Simulation summary

| crystal | space group | case | theory | remark | result |
|---|---|---|---|---|---|
| orthorhombic FeLiO3 (100) | Pnna, no. 52 | 4.8 Å film | HSE06 | not the ground state; doubtful: the result may have an error that comes from the set-up or the analysis | largest spin moment on one atom 2.428 μB |
| tetragonal In4CuAg3Te8 | P-4, no. 81 | As on the Te site (AsTe) (next to 1 Ag, 1 Cu and 2 In), 1 in 16 | r2SCAN | - | substitution energy 1.0 eV |
| orthorhombic Mg8Sb3AsN2 | Amm2, no. 38 | - | r2SCAN | - | energy of formation -0.6 eV per atom |
| tetragonal GaFe2Ti3 (101) | P4/mmm, no. 123 | 8.3 Å film | PBEsol | - | density of states within about 0.2 eV of the Fermi level 0.796 states/eV per atom |